First-principles data

Calculations on the reaction Se-Se + HCl → Se-Cl + H-Se of one molecule with one Se-Se bond in a-GeSe2 (at one 2.44 Å bond picked as typical, with the attacked Se bonded to 1 Ge and 1 Se, and the leaving Se to 1 Ge and 1 Se at an angle of 93° to the bond) with r²SCAN+rVV10 (remark: not checked against measurements; a learned potential made the glass) yield an insertion energy of the intact molecule from the gas phase to a site beside the bond in the empty glass of -0.47 eV.
Calculations on the reaction Se-Se + HF → Se-F + H-Se of one molecule with one Se-Se bond in a-As2Se3 (at one 2.35 Å bond picked for a low transition state, for a low product and as typical, with the attacked Se bonded to 1 Se and 1 As, and the leaving Se to 1 Se and 1 As at an angle of 101° to the bond) with r²SCAN on r²SCAN+rVV10 geometries (remark: not checked against measurements; a learned potential made the glass) yield an insertion energy of the intact molecule from the gas phase to a site beside the bond in the empty glass of -0.16 eV.
With rev-vdW-DF2 on r²SCAN+rVV10 geometries, we obtain for the reaction Nb-O + NH3 → Nb-NH2 + H-O of one molecule with one Nb-O bond in a-Nb2O5 (a single typical 2.05 Å bond between the attacked Nb (bound to 7 O) and the leaving O (bound to 2 Nb, bond angle 110°)) (remark: not checked against measurements; a learned potential made the glass; other bonds change too; the search is unsure in glasses with a metal) an insertion energy of the intact molecule from the gas phase to a site beside the bond in the empty glass of -0.59 eV.
Calculations on the reaction Ge-S + NH3 → Ge-NH2 + H-S of one molecule with one Ge-S bond in a-GeS2 (one scissile bond of 2.15 Å selected for a low-lying transition state, with 3 S around the target Ge and 2 Ge around the leaving S, whose other bond is at 105° to it) with PBE0-D3(BJ) on r²SCAN+rVV10 geometries (remark: not checked against measurements; a learned potential made the glass) yield an insertion energy of the intact molecule from the gas phase to a site beside the bond in the empty glass of -2.03 eV.